Calculated properties

Crystal & Space group & System & Theory & Result \\
\hline
PdBaTe & No. 187 & - & AM05+SOC & DOS within ~0.2 eV of E$_F$ 0.151 states/eV per atom; average Fermi velocity 2.428 10⁵ m/s \\
ordered Cd$_{0.75}$Zn$_{0.25}$Se$_{0.75}$Te$_{0.25}$ & No. 6 & -1.6% biaxial strain in the (010) plane & LC-ωPBE & theoretical band gap E$_g$ 6.2 eV \\
CrN$_2$ & No. 194 & - & optB88-vdW+U & atomic volume 8 A^3/atom \\
ordered Zn$_{0.5}$Mg$_{0.5}$Se$_{0.25}$Te$_{0.75}$ & No. 160 & - & vdW-DF-cx & atomic volume 30 A^3/atom \\
Zr$_3$CN$_2$ & No. 8 & on the lattice of Nb3CN2 & SOGGA11 & DOS within ~0.2 eV of E$_F$ 0.431 states/eV per atom \\
BC8 Si & - & +3% uniaxial strain along [001] & SG4 & elastic strain energy 7.326 meV per atom; uniaxial stress (+ tensile, − compressive) 4.241 GPa \\
NbZr$_2$C$_3$ & No. 139 & - & DFT (r2SCAN) & ρ$_{calc}$ 6.945 g cm⁻³; average nearest-neighbour interatomic distance 2.270 Å; cell length a 3.278 Å; cell parameter along the c axis 13.86 Å; avg. NN distance at the Nb site (6 neighbors) 2.295 Å \\
ordered HgS$_{0.25}$Se$_{0.75}$ & No. 160 & on the lattice of Cd4SSe3 & TASK & theoretical band gap E$_g$ 0.0 eV \\